formula	symmetry	case	theory	remark	isotropic part of the ⁸⁹Y hyperfine tensor [MHz]	axial component b of the ⁸⁹Y hyperfine tensor (where A∥ = a + 2b) [MHz]
cubic Y2O3	Ia-3	Al on Y's site, charge +1, spin 1/2, on the Y site with 6 O at a mean 2.28 Å, about C1 symmetry, nucleus: Y with 6 O at 2.23 to 2.39 Å, 2.23 Å from the atom with the most spin	DD-PBE0 on HSE06 geometries	the isotropic part lacks core polarization	9.11	0.22
polar orthorhombic hafnium oxide	Pca2_1	Y-Y pair (YHf–YHf), charge -1, spin 1/2, about C1 symmetry, nucleus: Y with 8 O at 2.15 to 3.02 Å, part of the defect, 2.38 Å from the atom with the most spin	PBEsol on HSE06 geometries	this charge is never the stable one; the electron may be partly the host's own; the isotropic part lacks core polarization	0.90	-0.56